Relaxed structures from a DFT study of an O vacancy near the interface of Al2O3 on In-terminated InP(001)

They can include metastable forms and reference structures, such as a clean host or a free molecule. Learned potentials proposed many of the starting structures, and made any amorphous part.

A periodic cell (Al58H2In56O97P48, charge +2), relaxed in r2SCAN:
261
Lattice="11.8136 0 0 0 11.8136 0 0.3338 0.4991 31.6408" pbc="T T T"
In 0.461 0.087 0.131
In 8.993 3.098 0.122
O 7.921 10.938 0.152
In 2.838 3.204 0.277
In 11.369 6.56 0.273
In 6.048 0.14 0.406
In 8.918 9.334 1.016
In 2.964 9.155 1.102
P 4.512 4.786 1.525
P 7.422 1.851 1.694
P 10.297 4.713 1.664
P 7.321 7.535 1.754
P 1.515 1.711 1.863
P 1.344 7.489 1.892
P 10.647 10.853 1.951
P 4.583 10.732 2.061
In 5.913 3.35 3.143
In 8.956 0.42 3.241
In 11.844 3.277 3.179
In 3.065 6.107 3.213
In 8.852 6.142 3.26
In 2.987 0.395 3.428
In 5.999 9.065 3.376
In 0.07 9.187 3.394
P 1.547 4.697 4.699
P 7.382 4.717 4.749
P 10.351 7.653 4.729
P 7.511 10.658 4.695
P 4.557 1.869 4.752
P 10.377 1.888 4.76
P 4.421 7.655 4.761
P 1.575 10.639 4.846
In 6.02 0.326 6.186
In 11.857 0.363 6.199
In 3.028 3.283 6.227
In 0.09 6.223 6.175
In 5.954 6.225 6.226
In 8.939 9.187 6.214
In 8.898 3.308 6.25
In 3.037 9.17 6.297
P 1.541 1.815 7.688
P 7.455 1.802 7.718
P 4.486 4.765 7.71
P 10.408 4.791 7.685
P 1.526 7.696 7.717
P 7.434 7.732 7.677
P 4.535 10.687 7.696
P 10.4 10.686 7.678
In 11.894 3.319 9.148
In 8.937 6.281 9.145
In 3.027 0.343 9.151
In 8.961 0.35 9.181
In 5.977 3.301 9.17
In 3.029 6.242 9.181
In 5.995 9.213 9.177
In 11.864 9.216 9.152
P 4.489 1.832 10.635
P 7.458 4.814 10.627
P 4.512 7.726 10.647
P 1.512 10.709 10.628
P 10.432 1.861 10.65
P 1.542 4.786 10.658
P 10.402 7.744 10.652
P 7.494 10.674 10.65
In 2.963 9.184 12.046
In 6.024 0.381 12.059
In 11.917 0.415 12.138
In 3.027 3.314 12.11
In 8.961 3.372 12.088
In 6.008 6.279 12.137
In 11.899 6.29 12.113
In 8.952 9.211 12.148
P 4.48 10.678 13.416
P 7.463 1.915 13.525
P 4.503 4.793 13.592
P 10.442 4.83 13.629
P 1.533 7.755 13.63
P 10.406 10.753 13.591
P 1.583 1.886 13.667
P 7.496 7.73 13.673
In 5.852 9.227 14.942
In 3.219 0.396 14.965
In 8.878 0.419 15.001
In 5.986 3.329 15.054
In 11.855 3.346 15.132
In 2.983 6.205 15.056
In 11.888 9.303 15.054
In 8.991 6.243 15.164
P 7.087 10.969 16.334
P 4.755 1.675 16.548
P 10.385 1.811 16.538
P 4.519 7.651 16.495
P 1.734 10.772 16.462
P 7.541 4.681 16.608
P 1.579 4.784 16.68
P 10.451 7.914 16.676
In 8.51 9.286 17.37
In 2.988 2.93 17.715
In 0.247 0.47 17.842
In 6.251 6.405 17.889
In 2.994 9.076 17.86
In 8.924 3.115 18.156
In 6.197 0.359 18.501
O 1.224 8.16 18.514
O 7.123 8.154 18.563
Al 11.492 8.954 18.601
O 1.497 1.831 18.86
In 1.314 6.077 18.86
O 7.992 1.4 19.048
O 11.261 10.708 18.969
H 9.733 4.096 19.333
O 8.441 10.287 19.259
O 4.016 3.504 19.426
O 4.29 0.637 19.635
O 3.285 6.342 19.648
O 6.032 5.62 19.832
O 3.582 9.209 19.923
O 10.499 8.657 19.994
Al 7.163 9.271 19.957
O 5.889 10.477 20.087
O 1.025 4.386 20.153
Al 4.369 5.019 20.336
Al 9.875 10.481 20.254
Al 1.226 2.665 20.369
Al 4.205 10.863 20.506
Al 4.521 2.192 20.679
Al 8.19 1.365 20.836
Al 3.521 7.656 20.827
O 6.378 2.165 20.908
O 0.464 6.862 20.896
O 9.877 0.367 21.059
O 11.499 2.32 21.11
Al 6.441 6.522 21.318
O 7.254 8.085 21.319
Al 11.121 8.038 21.483
O 2.616 2.403 21.575
O 8.656 2.976 21.638
Al 0.792 5.332 21.618
O 4.733 3.834 21.721
O 4.731 6.63 21.728
O 9.196 9.863 21.788
O 2.934 10.877 21.864
Al 6.789 3.528 22.031
O 7.531 11.977 22.036
Al 10.338 3.273 22.106
Al 11.202 0.836 22.231
O 4.534 0.913 22.155
O 2.48 5.39 22.165
O 0.248 9.29 22.341
O 11.011 4.885 22.403
O 7.024 5.28 22.423
O 2.935 8.085 22.429
Al 2.844 0.746 22.64
O 9.902 7.402 22.632
Al 2.016 9.533 22.568
Al 8.421 8.536 22.72
O 1.075 0.726 22.78
Al 6.129 0.917 22.759
Al 3.12 3.818 22.761
Al 8.898 11.248 23.064
Al 3.691 6.431 23.392
O 10.723 11.37 23.445
O 10.892 2.234 23.472
O 6.569 2.546 23.476
Al 10.184 5.95 23.635
O 1.446 3.755 23.798
O 7.566 7.552 23.98
O 8.404 9.846 24.031
Al 11.644 10.009 24.01
O 8.803 0.983 24.149
Al 1.012 2.037 24.068
O 3.962 4.644 24.053
Al 7.182 5.869 24.139
O 1.634 9.698 24.312
O 2.851 1.459 24.357
O 8.867 5.062 24.384
O 5.053 6.848 24.549
O 6.199 12.111 24.488
O 2.283 6.631 24.583
O 11.532 6.302 24.713
Al 7.322 1.638 24.775
Al 1.187 5.235 24.846
Al 10.2 1.545 25.167
Al 2.128 8.278 25.279
O 6.654 4.772 25.405
Al 7.98 8.782 25.368
O 10.857 9.377 25.44
O 12.021 1.413 25.479
Al 4.905 4.593 25.493
O 6.181 9.429 25.537
Al 8.454 4.079 25.912
O 9.24 7.455 25.879
Al 5.191 8.01 25.887
Al 3.664 1.374 25.999
O 10.193 3.297 26.009
Al 11.127 7.621 26.034
Al 5.998 11.133 25.964
O 7.79 2.442 26.201
O 4.596 2.936 26.206
O 3.507 8.447 26.333
O 1.186 4.393 26.447
O 9.644 12.205 26.522
O 1.01 8.055 26.59
O 4.476 11.732 26.57
O 8.421 9.657 26.913
Al 10.122 10.427 26.882
Al 0.709 0.854 27.039
O 4.159 5.359 26.991
Al 11.479 3.54 27.205
O 6.314 7.366 27.156
O 11.975 11.059 27.23
O 2.355 1.382 27.254
O 10.889 6.35 27.326
O 6.85 11.971 27.34
Al 9.128 6.544 27.371
O 8.468 4.951 27.476
Al 8.297 1.216 27.618
Al 2.503 4.899 27.619
Al 2.445 7.99 27.871
O 11.514 1.926 28.037
Al 4.786 3.415 27.97
O 1.788 6.331 28.338
Al 5.365 6.317 28.271
Al 7.486 8.883 28.282
O 10.664 9.334 28.395
Al 5.359 11.882 28.526
O 4.853 1.827 28.625
O 3.103 3.6 28.599
O 5.967 4.6 28.603
O 5.878 9.706 28.585
Al 11.911 6.058 28.703
O 3.993 7.497 28.657
O 8.623 7.462 28.718
O 8.244 2.586 28.779
O 11.786 4.301 28.807
Al 12.089 10.26 28.784
Al 7.694 4.193 28.936
O 1.841 9.396 28.947
Al 3.049 1.657 28.966
O 9.18 12.117 29.046
O 3.61 11.711 29.245
Al 10.669 1.146 29.431
Al 5.053 8.537 29.605
Al 9.827 8.404 29.705
O 8.318 9.556 29.768
O 11.163 6.976 29.918
O 6.067 7.106 29.882
O 11.735 11.604 29.91
Al 2.891 10.377 30.037
O 6.407 11.928 30.03
O 1.708 1.929 30.134
Al 8.044 11.239 30.067
Al 0.627 3.353 30.209
O 8.021 4.823 30.594
O 10.889 2.439 30.705
O 4.085 9.31 30.79
H 4.377 2.683 31.103
O 1.4 4.563 31.178
O 10.382 8.692 31.385
O 2.071 10.815 31.503
In 6.756 6.26 31.635

A periodic cell (Al58H2In56O97P48, charge +1, net moment 1 μB), relaxed in r2SCAN:
261
Lattice="11.8136 0 0 0 11.8136 0 0.3338 0.4991 31.6408" pbc="T T T"
In 6.493 5.679 0.014
In 0.498 0.105 0.082
O 7.92 10.842 0.092
In 9.016 3.034 0.175
In 2.771 3.294 0.222
In 11.512 6.298 0.184
In 6.088 0.032 0.399
In 8.945 9.225 0.916
In 2.951 9.091 1.039
P 4.524 4.755 1.529
P 7.409 1.776 1.694
P 10.298 4.651 1.702
P 1.54 1.716 1.814
P 7.322 7.49 1.756
P 1.36 7.412 1.852
P 10.647 10.788 1.87
P 4.569 10.664 2.031
In 5.898 3.286 3.133
In 8.966 0.325 3.202
In 11.838 3.211 3.187
In 3.077 6.079 3.21
In 8.854 6.109 3.252
In 0.056 9.123 3.319
In 2.985 0.354 3.377
In 5.989 9.009 3.357
P 4.538 1.81 4.737
P 10.362 1.808 4.737
P 1.546 4.651 4.683
P 7.374 4.666 4.724
P 10.356 7.61 4.709
P 7.501 10.599 4.677
P 4.418 7.614 4.764
P 1.556 10.591 4.78
In 6.003 0.265 6.16
In 11.845 0.29 6.171
In 3.007 3.225 6.209
In 8.881 3.245 6.216
In 0.077 6.165 6.154
In 5.944 6.164 6.209
In 8.929 9.127 6.192
In 3.007 9.136 6.259
P 7.429 1.75 7.688
P 1.514 1.754 7.663
P 4.462 4.71 7.686
P 10.387 4.728 7.656
P 1.499 7.66 7.683
P 7.418 7.675 7.657
P 4.503 10.64 7.671
P 10.384 10.627 7.658
In 2.996 0.292 9.135
In 8.925 0.287 9.146
In 5.95 3.244 9.144
In 11.855 3.245 9.129
In 2.992 6.195 9.139
In 8.918 6.219 9.122
In 5.956 9.153 9.144
In 11.841 9.162 9.143
P 4.451 1.79 10.614
P 10.39 1.779 10.627
P 1.492 4.749 10.61
P 7.431 4.752 10.597
P 4.471 7.665 10.609
P 10.364 7.697 10.627
P 7.44 10.627 10.612
P 1.49 10.656 10.618
In 5.978 0.331 12.039
In 2.945 9.126 12.031
In 11.85 0.32 12.136
In 2.977 3.29 12.064
In 8.921 3.296 12.061
In 5.973 6.223 12.095
In 11.85 6.233 12.094
In 8.881 9.152 12.112
P 4.471 10.608 13.414
P 7.418 1.851 13.515
P 1.495 1.88 13.591
P 4.475 4.74 13.556
P 10.345 4.797 13.579
P 1.481 7.721 13.595
P 7.426 7.676 13.63
P 10.337 10.643 13.587
In 3.075 0.32 14.835
In 8.841 0.351 14.985
In 5.93 3.262 15.041
In 3.002 6.23 14.983
In 5.922 9.245 14.974
In 11.795 3.367 15.076
In 11.709 9.095 15.101
In 8.942 6.247 15.16
P 1.484 10.79 16.277
P 4.662 1.524 16.43
P 10.281 1.86 16.482
P 4.516 7.677 16.494
P 7.255 10.824 16.46
P 7.413 4.663 16.605
P 1.617 4.772 16.563
P 10.486 7.541 16.738
In 8.745 9.128 17.527
In 3.014 2.924 17.595
In 2.913 9.199 17.6
In 0.222 0.636 17.763
In 6.245 6.444 17.937
In 8.79 3.09 18.142
In 6.053 0.363 18.429
O 1.208 8.222 18.401
In 1.167 6.161 18.639
O 7.208 8.111 18.587
O 1.428 2.054 18.737
O 7.814 1.414 19.1
O 4.232 3.472 19.18
H 9.594 4.051 19.329
O 11.478 11.156 19.277
Al 0.686 9.646 19.357
O 8.458 10.213 19.387
O 2.458 10.181 19.504
O 4.277 0.711 19.72
O 3.041 6.159 19.8
O 5.482 10.203 19.805
O 5.8 5.949 19.947
Al 7.003 9.268 19.922
O 0.669 4.605 20.037
Al 4.341 4.961 20.081
Al 1.086 2.882 20.244
O 11.037 9.043 20.16
Al 9.94 10.58 20.301
Al 3.889 10.884 20.329
Al 4.348 2.277 20.698
Al 8.018 1.43 20.894
O 6.235 2.2 21.049
O 11.408 2.401 21.039
O 0.639 7.077 21.126
O 9.732 0.439 21.216
O 2.537 2.866 21.273
Al 2.722 6.987 21.357
O 7.067 8.23 21.409
Al 6.048 6.744 21.55
O 4.671 4.014 21.58
Al 0.537 5.404 21.591
O 8.526 3.054 21.657
Al 11.179 8.246 21.688
O 9.332 9.845 21.813
O 7.363 11.965 22.03
Al 10.223 3.299 22.108
Al 6.642 3.663 22.089
O 4.372 6.881 22.14
O 3.203 10.658 22.052
Al 11.253 0.935 22.18
O 4.284 1.186 22.301
O 2.172 5.541 22.348
O 10.865 4.925 22.408
O 6.821 5.431 22.503
O 1.201 0.838 22.64
O 9.89 7.452 22.62
Al 5.977 1.04 22.726
Al 3.076 3.971 22.667
Al 8.392 8.6 22.71
O 0.411 9.252 22.686
Al 2.215 9.333 22.763
Al 2.886 0.37 22.989
Al 8.922 11.329 22.975
O 10.905 2.275 23.43
O 10.79 11.483 23.414
O 6.488 2.63 23.52
Al 10.162 6.056 23.7
O 1.558 3.66 23.813
O 2.813 8.041 23.847
O 4.151 4.634 23.932
Al 3.746 6.452 23.991
O 7.599 7.624 24.013
O 8.424 9.941 23.999
O 8.767 1.032 24.088
Al 1.101 1.982 24.079
Al 11.801 10.268 24.121
Al 7.134 5.957 24.226
O 8.863 5.124 24.392
O 1.813 10.304 24.386
O 2.798 1.242 24.547
O 6.104 12.172 24.5
O 11.681 6.331 24.6
Al 7.283 1.664 24.752
O 5.272 6.784 24.838
Al 1.126 5.051 24.91
Al 10.208 1.526 25.09
Al 8.105 8.858 25.347
O 12.015 1.337 25.424
Al 5.016 4.467 25.443
O 6.744 4.703 25.418
O 2.572 5.88 25.412
Al 2.369 8.891 25.355
O 10.969 9.484 25.447
O 6.294 9.476 25.596
O 9.416 7.488 25.752
O 10.163 3.243 25.95
Al 8.467 4.06 25.876
Al 11.333 7.706 25.932
Al 6.043 11.175 25.993
Al 3.681 1.334 26.1
Al 5.362 8.074 26.075
O 7.778 2.42 26.206
O 4.611 2.88 26.164
O 3.697 8.63 26.442
O 0.994 4.204 26.473
O 1.202 8.234 26.458
O 9.672 12.189 26.465
O 4.527 11.716 26.695
O 8.541 9.617 26.938
Al 10.203 10.443 26.923
Al 0.707 0.899 27.028
O 4.474 5.251 27.037
Al 11.347 3.518 27.25
Al 2.591 5 27.179
O 11.066 6.448 27.219
O 2.353 1.367 27.305
Al 9.3 6.563 27.26
O 6.526 7.371 27.257
O 12.026 11.095 27.254
O 8.624 4.963 27.429
O 6.892 12.005 27.357
Al 8.375 1.207 27.569
Al 2.566 7.985 27.835
Al 4.8 3.554 27.933
O 11.481 1.919 28.043
O 1.892 6.324 28.15
Al 5.534 6.252 28.307
Al 7.609 8.771 28.295
O 3.056 3.701 28.384
O 10.774 9.353 28.429
Al 5.365 12.041 28.516
O 4.863 1.96 28.614
Al 12.048 6.045 28.596
O 4.12 7.439 28.623
O 6.037 9.617 28.632
O 8.542 2.593 28.736
O 6.143 4.546 28.667
O 8.815 7.396 28.677
O 11.624 4.345 28.832
Al 0.373 10.293 28.799
Al 7.879 4.178 28.915
O 1.96 9.435 28.901
Al 3.045 1.824 28.952
O 9.194 12.032 28.996
O 3.659 11.845 29.308
Al 10.617 1.159 29.43
Al 5.147 8.489 29.611
Al 9.982 8.336 29.696
O 11.426 7.041 29.824
O 8.435 9.466 29.789
O 6.149 7.051 29.931
O 11.758 11.647 29.909
Al 2.994 10.429 29.997
Al 8.036 11.145 29.993
O 6.438 11.954 29.994
O 1.713 2.073 30.137
Al 0.554 3.425 30.187
O 8.139 4.783 30.605
O 10.892 2.421 30.735
O 4.151 9.314 30.749
H 4.272 2.954 30.861
O 1.279 4.692 31.172
O 10.397 8.447 31.433
O 2.104 10.811 31.451

A periodic cell (Al58H2In56O97P48, charge +2), relaxed in r2SCAN:
261
Lattice="11.8136 0 0 0 11.8136 0 0.3338 0.4991 31.6408" pbc="T T T"
In 6.485 5.689 0.009
In 0.484 0.102 0.092
O 7.939 10.856 0.082
In 9.005 3.042 0.179
In 2.768 3.294 0.217
In 11.488 6.322 0.196
In 6.093 0.03 0.399
In 8.943 9.239 0.94
In 2.946 9.094 1.046
P 4.525 4.75 1.52
P 7.41 1.773 1.695
P 10.297 4.652 1.7
P 1.542 1.714 1.809
P 7.322 7.491 1.755
P 1.357 7.412 1.853
P 10.652 10.789 1.886
P 4.574 10.661 2.028
In 5.898 3.283 3.131
In 8.967 0.328 3.212
In 11.842 3.209 3.183
In 3.078 6.072 3.204
In 8.853 6.106 3.253
In 0.06 9.118 3.33
In 2.989 0.351 3.373
In 5.988 9.004 3.36
P 4.545 1.803 4.735
P 10.372 1.805 4.739
P 1.554 4.641 4.678
P 7.379 4.657 4.724
P 10.362 7.599 4.711
P 7.507 10.59 4.677
P 4.423 7.601 4.761
P 1.568 10.584 4.782
In 6.011 0.255 6.157
In 11.854 0.282 6.169
In 3.014 3.215 6.205
In 8.89 3.237 6.216
In 0.087 6.153 6.151
In 5.951 6.155 6.207
In 8.936 9.117 6.191
In 3.018 9.124 6.258
P 1.527 1.742 7.664
P 7.443 1.734 7.686
P 4.474 4.695 7.685
P 10.403 4.713 7.657
P 1.515 7.641 7.682
P 7.432 7.66 7.657
P 4.519 10.623 7.671
P 10.398 10.612 7.657
In 3.012 0.275 9.126
In 8.938 0.269 9.141
In 5.964 3.227 9.135
In 11.87 3.228 9.128
In 3.008 6.176 9.137
In 8.935 6.204 9.115
In 5.976 9.139 9.143
In 11.857 9.142 9.133
P 4.474 1.765 10.61
P 10.41 1.753 10.628
P 1.512 4.728 10.616
P 7.453 4.73 10.59
P 4.495 7.644 10.609
P 10.386 7.677 10.626
P 1.513 10.631 10.612
P 7.464 10.606 10.62
In 5.996 0.31 12.036
In 8.936 3.269 12.048
In 2.971 9.107 12.021
In 11.87 0.284 12.122
In 2.998 3.259 12.053
In 6.007 6.205 12.083
In 11.871 6.215 12.09
In 8.912 9.131 12.112
P 4.499 10.577 13.42
P 7.446 1.821 13.519
P 4.511 4.711 13.537
P 1.525 1.83 13.581
P 10.366 4.766 13.57
P 1.504 7.71 13.596
P 7.461 7.651 13.635
P 10.374 10.611 13.605
In 3.091 0.272 14.838
In 3.043 6.212 14.939
In 8.866 0.318 14.985
In 5.96 3.242 15.028
In 11.805 3.303 15.034
In 5.963 9.223 14.972
In 11.755 9.078 15.124
In 8.976 6.214 15.151
P 4.687 1.497 16.416
P 1.526 10.772 16.353
P 10.307 1.823 16.487
P 1.664 4.7 16.479
P 4.55 7.643 16.479
P 7.3 10.785 16.485
P 7.439 4.641 16.6
P 10.527 7.496 16.75
In 3.026 2.876 17.576
In 2.969 9.149 17.623
In 8.796 9.092 17.556
In 0.24 0.636 17.808
In 6.282 6.433 17.915
In 8.823 3.083 18.124
In 6.07 0.376 18.396
O 1.253 8.159 18.386
In 1.134 6.101 18.476
O 7.232 8.098 18.594
O 1.4 2.123 18.75
O 7.834 1.409 19.093
O 4.268 3.423 19.151
H 9.626 4.032 19.322
Al 0.713 9.568 19.349
O 11.539 11.12 19.323
O 8.487 10.191 19.438
O 2.497 10.018 19.619
O 4.266 0.676 19.717
O 3.041 6.086 19.727
O 5.479 10.164 19.837
O 5.796 5.962 19.932
Al 7.01 9.262 19.912
Al 4.371 4.923 20.018
O 0.621 4.726 20.057
O 11.054 8.958 20.104
Al 1.058 2.973 20.25
Al 9.991 10.575 20.291
Al 3.907 10.855 20.349
Al 4.358 2.267 20.668
Al 8.025 1.453 20.882
O 6.247 2.208 21.034
O 11.394 2.451 21.043
O 9.753 0.422 21.235
O 2.526 2.87 21.261
Al 2.705 6.823 21.284
O 0.878 7.285 21.301
O 7.091 8.245 21.411
Al 6.015 6.785 21.525
O 4.665 4.024 21.555
Al 0.502 5.556 21.604
O 8.527 3.079 21.654
Al 11.095 8.464 21.764
O 9.537 9.782 21.849
O 7.385 11.967 22.011
Al 10.222 3.359 22.116
Al 6.628 3.687 22.076
O 4.295 7.024 22.05
O 3.179 10.677 22.104
Al 11.243 0.982 22.193
O 4.309 1.209 22.266
O 2.163 5.491 22.332
O 10.862 4.994 22.408
O 6.766 5.468 22.489
O 1.183 0.851 22.651
Al 5.999 1.051 22.712
Al 3.071 3.956 22.665
O 9.924 7.468 22.655
Al 8.41 8.597 22.707
O 0.4 9.454 22.702
Al 2.894 0.471 22.945
Al 2.139 9.536 22.959
Al 8.928 11.383 22.998
O 10.903 2.325 23.435
O 6.465 2.654 23.506
O 10.753 11.577 23.505
Al 10.145 6.085 23.747
O 1.569 3.666 23.839
O 2.734 8.103 23.79
O 4.138 4.682 23.909
Al 3.691 6.49 24.003
O 7.607 7.635 24.004
O 8.402 9.959 23.953
O 8.73 1.089 24.079
Al 1.088 2.003 24.1
Al 7.107 5.977 24.21
Al 11.751 10.364 24.23
O 8.836 5.12 24.37
O 2.8 1.269 24.526
O 1.755 10.333 24.548
O 6.096 12.187 24.477
O 11.672 6.341 24.624
Al 7.246 1.701 24.761
O 5.24 6.851 24.779
Al 1.112 5.06 24.922
Al 10.195 1.53 25.079
Al 8.092 8.877 25.332
O 12.005 1.336 25.43
Al 4.992 4.463 25.426
O 6.713 4.732 25.403
O 2.54 5.939 25.387
Al 2.321 8.849 25.403
O 10.916 9.488 25.476
O 6.28 9.488 25.569
O 9.4 7.474 25.743
O 10.148 3.252 25.948
Al 8.447 4.072 25.871
Al 11.299 7.709 25.966
Al 6.028 11.184 25.973
Al 3.668 1.331 26.099
O 4.599 2.878 26.139
Al 5.346 8.092 26.063
O 7.744 2.447 26.214
O 3.67 8.598 26.445
O 9.642 12.196 26.444
O 0.992 4.211 26.48
O 1.157 8.223 26.504
O 4.507 11.704 26.667
O 8.512 9.618 26.929
Al 0.691 0.899 27.042
O 4.444 5.255 27.009
Al 10.161 10.461 26.964
Al 2.576 4.995 27.206
O 11.035 6.436 27.234
O 6.499 7.371 27.235
O 2.34 1.366 27.298
Al 11.332 3.522 27.253
Al 9.271 6.56 27.265
O 11.994 11.099 27.264
O 6.875 12.01 27.335
O 8.595 4.962 27.426
Al 8.355 1.214 27.562
Al 4.792 3.544 27.919
Al 2.545 7.974 27.875
O 11.457 1.919 28.039
O 1.868 6.315 28.166
Al 5.518 6.254 28.3
Al 7.575 8.774 28.289
O 3.056 3.695 28.382
O 10.745 9.356 28.436
Al 5.358 12.019 28.512
O 4.854 1.943 28.581
O 6.122 4.547 28.648
Al 12.02 6.04 28.616
O 4.1 7.425 28.638
O 5.993 9.62 28.6
O 8.523 2.585 28.738
O 8.785 7.402 28.671
O 11.61 4.338 28.836
Al 0.35 10.291 28.811
Al 7.857 4.171 28.917
O 1.94 9.433 28.912
Al 3.04 1.816 28.954
O 9.193 12.017 28.965
O 3.651 11.836 29.297
Al 10.603 1.16 29.434
Al 5.132 8.49 29.61
Al 9.948 8.339 29.702
O 11.394 7.042 29.831
O 8.397 9.468 29.776
O 6.153 7.062 29.912
O 11.739 11.646 29.914
Al 2.982 10.431 30.004
Al 8.038 11.151 29.992
O 6.437 11.948 29.986
O 1.695 2.061 30.121
Al 0.544 3.417 30.193
O 8.122 4.782 30.599
O 10.877 2.419 30.735
O 4.14 9.315 30.748
H 4.25 2.942 30.84
O 1.277 4.685 31.164
O 10.376 8.468 31.431
O 2.097 10.815 31.455
